{"formula": "wurtzite GaN", "sg": "P63mc", "case": "F on N's site next to P on N's site, charge +2, Cs symmetry, local vibrational mode: the 3rd highest of 4, in a phonon gap", "xc": "DFT (r2SCAN)", "fraction of the mode's kinetic energy localized on the defect's P atom": 0.72, "squared amplitude of the normalised mass-weighted eigenvector on a Ga atom 2.23 Å from the defect P, larger of 2 such values": 0.07, "fractional contribution to the mode kinetic energy from a Ga neighbour 2.20 Å away from the P of the defect": 0.06, "fractional contribution to the mode kinetic energy from a Ga neighbour 2.18 Å away from the P of the defect": 0.06, "squared amplitude of the normalised mass-weighted eigenvector on a Ga atom 2.23 Å from the defect P, smaller of 2 such values": 0.05, "angle of the mode eigenvector to the crystallographic c axis at the defect's phosphorus atom [deg]": 52}
{"formula": "indium phosphide", "case": "native phosphorus interstitial, charge +3, Td symmetry, local vibrational mode: the 2nd highest of 2 found about its light atoms, mostly of atoms other than the defect's P, in a phonon gap", "xc": "DFT (r2SCAN)", "remark": "further local modes may be missing; may depend on the cell's size and k-points", "highest proportion of the mode's vibrational kinetic energy localised on any one of the 3 P neighbours 2.38 Å from the P of the defect": 0.26, "E_kin(atom)/E_kin(mode) for P at 2.38 Å from the defect P (rank 2 of 3 such atoms, largest share first)": 0.24, "mode kinetic energy fraction on the 3rd largest contributor of the 3 P neighbours 2.38 Å from the defect's P": 0.24, "proportion of the vibrational mode's kinetic energy localised on one phosphorus atom 2.37 Å from the defect's phosphorus": 0.21}
{"formula": "3C-SiC", "sg": "F-43m", "case": "C on Si's site next to O on C's site, 3C polytype, charge +1, C3v symmetry, local vibrational mode: the 2nd highest of 2, mostly of atoms other than the defect's C and O, 2-fold degenerate, in a phonon gap", "xc": "DFT (r2SCAN)", "highest proportion of the mode's vibrational kinetic energy localised on any one of the 3 C neighbours 1.57 Å from the C of the defect": 0.23, "E_kin(atom)/E_kin(mode) for C at 1.57 Å from the defect C (rank 2 of 3 such atoms, largest share first)": 0.20, "mode kinetic energy fraction on the 3rd largest contributor of the 3 C neighbours 1.57 Å from the defect's C": 0.14, "fractional contribution to the mode kinetic energy from a C atom in the neighbourhood of the defect": 0.04}